DFT results

[DFT-r2SCAN] Σ17(410)[001] symmetric tilt grain boundary of fcc silver: largest cavity radius, center to nearest nucleus = 2.34 angstrom
[rev-vdW-DF2] CH3C(O)NC(ads) → CH3CO(ads) + CN(ads) on Ir(111) (remark: not checked against measurements): ΔE_rxn (species adsorbed separately) = 0.36 eV
[HSE06 (relaxed in HSE06)] substitutional N on the O site in amorphous In-Zn-O (In:Zn = 2:1), at an O site originally bonded to Zn at 2.07 Å, Zn at 2.10 Å, In at 2.17 Å, In at 2.32 Å (remark: a learned potential made the glass; not checked against measurements, and a related check on crystals missed; one site in one model): (0/+) CTL below the CBM = 0.39 eV, (-/0) CTL below the CBM = 0.42 eV, (-/+) CTL above the VBM = 1.56 eV, (0/+) CTL above the VBM = 1.58 eV, (-/0) CTL above the VBM = 1.55 eV
[DFT-r2SCAN] amorphous InGaZnO4 of low density (4.75 g/cm³), O atom (bonded to 2 In and 1 Ga; 3.78 Å from the defect) at interstitial H (charge -1; as H on metal; nearest metals In at 1.7 Å, Zn at 2.8 Å, Ga at 3.6 Å and Ga at 3.8 Å) (remark: not checked against measurements; a learned potential made the glass; usually not the lowest form at this charge; without the cell's charged background, about 0.2 eV higher per unit of positive charge; with the core hole its sign may differ): initial-state O 1s core-level binding energy shift relative to the O average in the defect-free film = -0.29 eV, change in the atom's initial-state O 1s binding energy on introducing the defect = -0.05 eV
[rev-vdW-DF2//r²SCAN+rVV10] hydroxylated (101) surface of α-cristobalite SiO2, 4.9 OH nm⁻², all single silanols, reaction O-Hf(NEtMe)3* → O-Hf(NEtMe)(NMeCHMe)* + HNEtMe (hydrogen transfer between ligands; following O-H* + Hf(NEtMe)4 → O-Hf(NEtMe)3* + HNEtMe; the grafted Hf is bonded to one O and one OH of the surface), 1.63 nm² cell (remark: not checked against measurements): overall reaction energy to separated products, best site found = 2.24 eV
[scalar-relativistic PBE0] Y–Cs pair (neutral atoms, isolated), lowest electronic state found, spin-unrestricted (remark: unlike r2SCAN's): net unpaired electron count at an internuclear distance of 0.6 Å = 2, net unpaired electron count at an internuclear distance of 1.5 Å = 2, net unpaired electron count at an internuclear distance of 1.6 Å = 2
[B3LYP-D4/C-PCM] the first intermediate in the aqueous cleavage of the Si-O bond of Si(OH)2F-OSi(OH)3 (a cluster model of SiO2) by acetic acid, 3 further explicit waters, etchant at 1 mol/L, associative path; at this point: adduct: Si(central)–O(leaving) bond length = 1.641 angstrom
[PBE0-D3(BJ)//ωB97X-D3(BJ)] gas-phase dissociative electron attachment e⁻ + GaH(OtBu) → Ga(OtBu) + H⁻ (remark: not checked against measurements): thermochemical onset at 0 K = 0.47 eV
[transition-state theory on r²SCAN+rVV10 (no better than guessing on published processes)] bare Cu(111) versus amorphous HfO2 with 6.7 OH per nm², initial uptake of (cyclopentadienyl)tris(dimethylamido)hafnium after the inhibitor pyridine (100 Pa; a layer with a one-molecule gap in each cell wherever it stays), precursor at 10 Pa (remark: this method missed its lab check on sticking probabilities; first steps on ideal surfaces, not a film's selectivity; one patch of a glass that a learned potential made; this approach missed its lab check on selectivity; uptake on Cu(111) is rough): log10 of the uptake rate ratio of Cu(111) to HfO2 at 150 °C = -13.5, log10 of the uptake rate ratio of Cu(111) to HfO2 at 250 °C = -12.1, log10 of the uptake rate ratio of Cu(111) to HfO2 at 350 °C = -0.8
[transition-state theory on PBE0-D3(BJ) with Lindemann falloff] gas-phase reaction W((CH3)3CN)2(N(CH3)2)2 → WH((CH3)3CN)2(N(CH3)2) + CH3NCH2 (remark: the same calculation in ωB97M-V missed its lab check on main-group rates): log10 k (s⁻¹) at 300 °C in 100 Pa N2 = -7.0
[HSE06//r²SCAN+rVV10] Cl-substituted bixbyite Y2O3(111) (initially bare, 0.5 O nm⁻² replaced, 2 Cl for each), reaction O(surface) + Cl2(g) → 2 Cl(surface) + 1/2 O2(g), 1.94 nm² cell (remark: not checked against measurements): mean reaction energy between zero coverage and this coverage = -2.98 eV
[r²SCAN+rVV10] otherwise clean Si(001)-2×1, reaction CH3* + H* → CH4(g) (recombinative desorption) at neighbouring atoms of two dimers in one row (Ge-CH3 and Ge-H), 2.36 nm² cell (remark: this method missed its lab check on barriers; the reference surface relaxed to a lower form): E_a = 2.36 eV, E_b,rev referenced to the adsorbed products = 1.66 eV
[PBE0-D3(BJ)//ωB97X-D3(BJ)] the gas-phase dissociative ionization e⁻ + GeCl3(NCO) → GeCl3 + NCO⁺ + 2 e⁻ (remark: not checked against measurements): thermochemical onset at 0 K = 15.52 eV
[PBEsol on rescaled r²SCAN geometries (VASP)] SiC in No. 186, H interstitial at SF(4,1) on (0001), 4H polytype, Zhdanov numbers counted towards the Si face, charge +1, relative to its lowest site in the bulk on the polar fault's lower-energy side (remark: not checked against measurements; uncertain by about 0.005 eV from the potential step across the fault): site energy at 1.7 Å from the fault center toward the anion face, next to 1 C = 0.035 eV, site energy at 3.5 Å from the fault center toward the anion face, next to 1 C = 0.015 eV
[scalar-relativistic r²SCAN] C–Ti pair (neutral atoms, isolated), lowest electronic state found, the interaction energy over the bare nuclei's repulsion (remark: not checked against measurements; r2SCAN's free Ti atom has a configuration that isn't the lowest in CCSD(T)): V(r)/[Z₁Z₂e²/(4πε₀r)] at a separation of 0.6 Å = 0.0609, V(r)/[Z₁Z₂e²/(4πε₀r)] at a separation of 0.7 Å = 0.0391, V(r)/[Z₁Z₂e²/(4πε₀r)] at a separation of 0.8 Å = 0.0246, V(r)/[Z₁Z₂e²/(4πε₀r)] at a separation of 0.9 Å = 0.0150, V(r)/[Z₁Z₂e²/(4πε₀r)] at a separation of 1 Å = 0.00864, V(r)/[Z₁Z₂e²/(4πε₀r)] at a separation of 1.1 Å = 0.00429
[DFT-r2SCAN] interstitial C at the metastable form of the coincidence interface of Si-terminated NiSi2(111) with O-terminated α-quartz SiO2(0001), most stable site, one solute atom per 0.88 nm², matched at 7:4 surface cells, rotated by 19.1°, SiO2 strained by 2.4% and 2.4% (remark: an idealized interface, with no sites tried inside the SiO2; the partner has distorted; the clean interface may be only metastable): smallest C-Si spacing around the C solute = 1.82 angstrom, smallest C-Ni spacing around the C solute = 2.11 angstrom, Bader charge on the C solute atom = -2.32 e, atomic volume of the C solute (Voronoi) = 14.0 Å^3